Simulation summary

Q: What does DFT-PBEsol give for the (11-20) surface of BaSrCu2Si2 (space group P-3m1) (4.1 Å film)?
A: The near-Fermi-level density of states (DOS, window half-width ≈ 0.2 eV) is 1.022 states/eV per atom.

Q: What does r2SCAN+D3(BJ) give for tetragonal TaAu (space group P4/mmm, No. 123)?
A: The calculated band gap is 0.0 eV.

Q: What does DFT-HSE06 give for orthorhombic ScGaAlP3 (space group C222, No. 21)?
A: The formation energy referenced to the C222 phases of Ga2AlP3 and Sc2AlP3 is 43.70 meV per atom.

Task: estimate the DFT (LDA) result for tetragonal La5Ag4Al (space group P4/mmm, No. 123) (remark: doubtful: it includes the strain energy of another functional's geometry).
Answer: formation energy per atom -0.2 eV atom⁻¹

Task: estimate the PET-OMat-S (machine-learned potential) result for the (11-20) facet of rhombohedral FePt2Ni2 (space group R3m, No. 160) (d_slab = 8.0 Å).
Answer: surface energy σ 2.2 J m-2

Task: estimate the DFT-r2SCAN result for tetragonal TaV5Si2 (space group P-4m2, No. 115).
Answer: formation energy per atom -0.4 eV atom⁻¹

Q: What does PET-OMat-S (machine-learned potential) give for the (101) facet of tetragonal MgTi (space group P4/nmm, No. 129) (d_slab = 16.4 Å)?
A: The surface energy σ is 1.2 J m-2.

Task: estimate the rev-vdW-DF2 result for rhombohedral Ti2ZrS3Se3 (space group R3, No. 146).
Answer: near-Fermi-level density of states (DOS, window half-width ≈ 0.4 eV) 0.293 states/eV per atom